* amorphous In-Zn oxide (In:Zn = 5:1), O atom (bonded to 3 In; 3.33 Å from the defect) at interstitial H (charge -1; as a hydroxyl; nearest metals Zn at 2.3 Å, Zn at 2.6 Å, In at 2.7 Å, In at 2.7 Å and In at 3.0 Å): DFT-r2SCAN (remark: such values missed their lab check; a learned potential made the glass; it may ionize in a larger cell; metals trap two of the electrons, and in HSE06 such forms are almost never as stable as charge +1; includes a lasting rearrangement of the glass) oxygen-17 quadrupolar coupling C_Q 3.56 MHz, electric field gradient asymmetry parameter 0.65
* amorphous oxide of In and Ga in the atomic ratio 1:5, O atom (bonded to 2 In and 1 Ga; 3.63 Å from the defect) at an O vacancy (charge 0; the missing O was bonded to 1 In and 2 Ga; nearest metals Ga at 1.3 Å, Ga at 1.4 Å, In at 2.6 Å, Ga at 3.3 Å and In at 3.7 Å): HSE06 on r2SCAN geometries (remark: such values missed their lab check; a learned potential made the glass) oxygen-17 quadrupolar coupling C_Q 5.74 MHz
* amorphous phase of In-Ga-Zn-O with 1:2:1 cation stoichiometry, O atom (bonded to 2 Ga and 1 Zn at 1.88 to 2.01 Å), pristine, quenched model 8: HSE06 on r2SCAN geometries (remark: such values missed their lab check; a learned potential made the glass) oxygen-17 quadrupolar coupling C_Q 5.11 MHz
* amorphous In-Ga-Zn oxide (In:Ga:Zn = 1:3:2), O atom (bonded to 1 In and 2 Ga at 1.83 to 2.22 Å), defect-free, quenched sample 8: HSE06 on r2SCAN geometries (remark: such values missed their lab check; a learned potential made the glass) oxygen-17 quadrupolar coupling C_Q 4.74 MHz
* a-InGaZnO<sub>4</sub> (cooling rate 3 K/ps), O atom (bonded to 1 In, 1 Ga and 2 Zn at 1.85 to 2.25 Å), pristine, quenched model 6: DFT-r2SCAN (remark: such values missed their lab check; a learned potential made the glass) oxygen-17 quadrupolar coupling C_Q 2.57 MHz, electric field gradient asymmetry parameter 0.40
* amorphous oxide of In and Ga in the atomic ratio 2:1, O atom (bonded to 2 In and 2 Ga at 1.84 to 2.31 Å), pristine, quenched model 8: DFT-r2SCAN (remark: such values missed their lab check; a learned potential made the glass) oxygen-17 quadrupolar coupling C_Q -1.59 MHz, electric field gradient asymmetry parameter 0.17
* amorphous phase of In-Ga-Zn-O with 5:1:6 cation stoichiometry, O atom (bonded to 1 Ga and 3 Zn; 2.65 Å from the defect) at an O vacancy with one H 2.7 Å away (charge -1; as H on metal; the missing O was bonded to 2 In and 2 Zn; the metals nearest to the vacant site are In at 1.7 Å, Zn at 1.9 Å, In at 2.0 Å, Zn at 2.7 Å and Ga at 3.6 Å): HSE06 on r2SCAN geometries (remark: such values missed their lab check; a learned potential made the glass; it may ionize in a larger cell; metals trap two of the electrons, and in HSE06 such forms are almost never as stable as charge +1) oxygen-17 quadrupolar coupling C_Q -2.80 MHz
* amorphous In-Zn oxide (In:Zn = 2:1), O atom (bonded to 1 In and 3 Zn; 3.24 Å from the defect) at an O vacancy with one H 2.8 Å away (charge -1; as H on metal; the missing O was bonded to 3 In; the metals nearest to the vacant site are In at 1.4 Å, Zn at 2.0 Å, Zn at 2.4 Å, In at 2.5 Å and Zn at 3.2 Å): LAK on r2SCAN geometries (remark: such values missed their lab check; a learned potential made the glass; the structure isn't a minimum in HSE06; it may ionize in a larger cell; metals trap two of the electrons, and in HSE06 such forms are almost never as stable as charge +1) oxygen-17 quadrupolar coupling C_Q -3.11 MHz
* amorphous oxide of In and Ga in the atomic ratio 1:2, O atom (bonded to 4 Ga; 2.85 Å from the defect) at an O vacancy holding one H (charge -1; as H on metal; the missing O was bonded to 1 In and 2 Ga; nearest metals Ga at 1.6 Å, In at 1.7 Å, Ga at 2.1 Å, Ga at 3.2 Å and Ga at 3.8 Å): LAK on r2SCAN geometries (remark: such values missed their lab check; a learned potential made the glass; metals trap two of the electrons, and in HSE06 such forms are almost never as stable as charge +1) oxygen-17 quadrupolar coupling C_Q -2.63 MHz
* amorphous In-Zn oxide (In:Zn = 1:3), O atom (bonded to 1 In and 3 Zn; 3.38 Å from the defect) at an O vacancy holding one H (charge +1; as H on metal; the missing O was bonded to 1 In and 3 Zn; nearest metals Zn at 1.8 Å, Zn at 2.0 Å, In at 2.4 Å, Zn at 2.5 Å and Zn at 3.0 Å): LAK on r2SCAN geometries (remark: such values missed their lab check; a learned potential made the glass) oxygen-17 quadrupolar coupling C_Q -3.29 MHz
* amorphous oxide of Ga and Zn in the atomic ratio 2:1, O atom (neighbours Ga at 1.88 Å (which has 4 O), Ga at 1.88 Å (4 O), Ga at 2.03 Å (5 O); 3.34 Å from the defect) at an O vacancy (charge 0; the missing O was bonded to 2 Ga and 2 Zn; nearest metals Zn at 2.1 Å, Ga at 2.2 Å, Ga at 2.2 Å, Zn at 2.3 Å and Ga at 3.5 Å): DFT-r2SCAN (remark: such values missed their lab check; a learned potential made the glass) oxygen-17 quadrupolar coupling C_Q 5.64 MHz, electric field gradient asymmetry parameter 0.12
* glassy Ga<sub>2</sub>O<sub>3</sub>, O atom (bonded to 3 Ga at 1.82 to 1.99 Å) (the higher in coupling of 2 such), pristine, quenched model 8: DFT-r2SCAN (remark: such values missed their lab check; a learned potential made the glass) oxygen-17 quadrupolar coupling C_Q 5.77 MHz, electric field gradient asymmetry parameter 0.19
* amorphous oxide of Ga and Zn in the atomic ratio 1:2, O atom (bonded to 1 Ga and 2 Zn; 2.43 Å from the defect) at an O vacancy (charge +2; the missing O was bonded to 1 Ga and 2 Zn; nearest metals Zn at 2.1 Å, Zn at 2.1 Å, Ga at 2.5 Å, Zn at 2.9 Å and Zn at 3.3 Å): DFT-r2SCAN (remark: such values missed their lab check; a learned potential made the glass; includes a lasting rearrangement of the glass) oxygen-17 quadrupolar coupling C_Q 4.75 MHz, electric field gradient asymmetry parameter 0.12
* amorphous phase of In-Ga-Zn-O with 1:1:4 cation stoichiometry, O atom (neighbours Ga at 1.93 Å (which has 5 O), Zn at 2.02 Å (5 O), Ga at 2.05 Å (5 O), In at 2.20 Å (5 O); 2.44 Å from the defect) at interstitial H (charge -1; as H on metal; nearest metals Zn at 1.8 Å, Ga at 1.8 Å, Zn at 2.2 Å, Zn at 2.5 Å and Zn at 2.7 Å): DFT-r2SCAN (remark: such values missed their lab check; a learned potential made the glass; usually not the lowest form at this charge) oxygen-17 quadrupolar coupling C_Q 2.91 MHz, electric field gradient asymmetry parameter 0.34
* amorphous In-Ga-Zn oxide (In:Ga:Zn = 1:4:1), O atom (bonded to 1 In and 2 Ga; 2.89 Å from the defect) at interstitial H (charge -1; as H on metal; nearest metals Ga at 1.6 Å, Zn at 1.8 Å, Ga at 2.8 Å, Ga at 2.9 Å and Ga at 3.0 Å): DFT-r2SCAN (remark: such values missed their lab check; a learned potential made the glass; usually not the lowest form at this charge) oxygen-17 quadrupolar coupling C_Q 5.77 MHz, electric field gradient asymmetry parameter 0.13
* amorphous oxide of In and Ga in the atomic ratio 1:1, O atom (bonded to 1 In and 2 Ga; 2.68 Å from the defect) at an O vacancy holding one H (charge -1; as H on metal; the missing O was bonded to 1 In and 3 Ga; nearest metals In at 1.5 Å, Ga at 1.7 Å, Ga at 2.1 Å, Ga at 2.7 Å and Ga at 3.0 Å): DFT-r2SCAN (remark: such values missed their lab check; a learned potential made the glass; metals trap two of the electrons, and in HSE06 such forms are almost never as stable as charge +1; includes a lasting rearrangement of the glass) oxygen-17 quadrupolar coupling C_Q 5.00 MHz, electric field gradient asymmetry parameter 0.47
* amorphous In-Ga-Zn oxide (In:Ga:Zn = 2:3:1), O atom (bonded to 1 In, 1 Ga and 2 Zn; 3.07 Å from the defect) at an O vacancy (charge 0; the missing O was bonded to 2 Ga and 1 Zn; nearest metals Ga at 1.6 Å, Ga at 1.7 Å, Zn at 2.7 Å, Ga at 3.4 Å and Zn at 3.5 Å): DFT-r2SCAN (remark: such values missed their lab check; a learned potential made the glass) oxygen-17 quadrupolar coupling C_Q 1.80 MHz, electric field gradient asymmetry parameter 0.59
* amorphous phase of In-Ga-Zn-O with 3:2:1 cation stoichiometry, O atom (bonded to 1 In and 2 Ga at 1.79 to 2.12 Å) (the lower in coupling of 2 such), pristine, quenched model 4: HSE06 on r2SCAN geometries (remark: such values missed their lab check; a learned potential made the glass) oxygen-17 quadrupolar coupling C_Q 5.59 MHz
* amorphous oxide of Ga and Zn in the atomic ratio 5:1, O atom (bonded to 3 Ga; 3.53 Å from the defect) at interstitial H (charge -1; as H on metal; nearest metals Ga at 1.6 Å, Ga at 1.6 Å, Ga at 2.9 Å, Ga at 3.0 Å and Ga at 3.3 Å): HSE06 on r2SCAN geometries (remark: such values missed their lab check; a learned potential made the glass; usually not the lowest form at this charge) oxygen-17 quadrupolar coupling C_Q 5.00 MHz
* amorphous In-Zn oxide (In:Zn = 1:1), O atom (bonded to 1 In and 2 Zn; 3.67 Å from the defect) at an O vacancy with one H 2.2 Å away (charge -1; as H on metal; the missing O was bonded to 2 In and 1 Zn; the metals nearest to the vacant site are Zn at 1.7 Å, In at 1.7 Å, In at 1.9 Å, Zn at 3.1 Å and Zn at 3.5 Å): HSE06 on r2SCAN geometries (remark: such values missed their lab check; a learned potential made the glass; it may ionize in a larger cell; metals trap two of the electrons, and in HSE06 such forms are almost never as stable as charge +1) oxygen-17 quadrupolar coupling C_Q 4.20 MHz
* amorphous oxide of In and Ga in the atomic ratio 3:1, O atom (bonded to 2 In and 1 Ga; 2.88 Å from the defect) at an O vacancy with one H 2.3 Å away (charge -1; as H on metal; the missing O was bonded to 3 In; the metals nearest to the vacant site are In at 1.3 Å, In at 2.0 Å, In at 2.5 Å, In at 3.7 Å and In at 3.8 Å): DFT-r2SCAN (remark: such values missed their lab check; a learned potential made the glass; the structure isn't a minimum in HSE06; it may ionize in a larger cell; metals trap two of the electrons, and in HSE06 such forms are almost never as stable as charge +1) oxygen-17 quadrupolar coupling C_Q 5.16 MHz, electric field gradient asymmetry parameter 0.29
* amorphous oxide of In and Zn in the atomic ratio 1:2, O atom (bonded to 1 In and 3 Zn; 3.81 Å from the defect) at an O vacancy with one H 2.9 Å away (charge -1; as H on metal; the missing O was bonded to 4 Zn; the metals nearest to the vacant site are Zn at 1.5 Å, Zn at 1.6 Å, Zn at 1.8 Å, Zn at 2.3 Å and Zn at 3.2 Å): DFT-r2SCAN (remark: such values missed their lab check; a learned potential made the glass; it may ionize in a larger cell; metals trap two of the electrons, and in HSE06 such forms are almost never as stable as charge +1; the sign means little, as η is near 1) oxygen-17 quadrupolar coupling C_Q 2.69 MHz, electric field gradient asymmetry parameter 0.91
* glassy In<sub>2</sub>O<sub>3</sub>, O atom (bonded to 4 In; 3.92 Å from the defect) at interstitial H (charge -1; as a hydroxyl; nearest metals In at 2.6 Å, In at 2.7 Å, In at 2.7 Å, In at 2.9 Å and In at 3.5 Å): LAK on r2SCAN geometries (remark: such values missed their lab check; a learned potential made the glass; it may ionize in a larger cell; metals trap two of the electrons, and in HSE06 such forms are almost never as stable as charge +1; includes a lasting rearrangement of the glass) oxygen-17 quadrupolar coupling C_Q 2.97 MHz
* amorphous phase of In-Ga-Zn-O with 3:1:1 cation stoichiometry, O atom (bonded to 2 In and 1 Ga at 1.87 to 2.03 Å), pristine, quenched model 7: HSE06 on r2SCAN geometries (remark: such values missed their lab check; a learned potential made the glass) oxygen-17 quadrupolar coupling C_Q 5.66 MHz